Within DFT (PBEsol), a 2D sheet of MoS2 (fixed MoSe2 cell) is found to have an E_vac − E_CBM of 4.78 eV.

Within HSE03, a 2D sheet of HfSeTe (biaxial in-plane strain ε = +4.8%) (remark: doubtful) is found to have an E_vac − E_CBM of 4.61 eV.

A 2D sheet of MoSSe (uniaxial strain εxx = +2.4%, x ∥ shortest lattice vector) was studied in DFT (PBE) (remark: doubtful), where its E_vac − E_CBM equals 3.86 eV.

Within PBE+D4, a 2D sheet of GaSe is found to have an E_vac − E_CBM of 3.72 eV.

Within DFT (PBEsol), a 2D sheet of GeInSbTe4 (remark: doubtful) is found to have an E_vac − E_CBM of 5.06 eV.

Within rSCAN, a sheet of Hf2TeSeS2 is found to have an E_vac − E_CBM of 4.98 eV.

A 2D sheet of Bi2S3 was studied in WC, where its E_vac − E_CBM equals 5.39 eV.

Within DFT (PBE), a 2D sheet of GeBiSbTe4 (uniaxial strain εxx = +0.75%, x ∥ shortest lattice vector) is found to have an E_vac − E_CBM of 4.26 eV.

A 2D sheet of WS2 was studied in HSE06@PBE, where its E_vac − E_CBM equals 3.56 eV.

A sheet of PtSSe was studied in RPBE (remark: doubtful), where its E_vac − E_CBM equals 4.91 eV.

Within HSE06 hybrid DFT, a 2D sheet of ZrSn3S8 (biaxial in-plane strain ε = -2.4%) is found to have an E_vac − E_CBM of 5.51 eV.

A 2D sheet of HfTiSe4 (biaxial in-plane strain ε = +2.25%) was studied in DFT (PBE), where its E_vac − E_CBM equals 5.34 eV.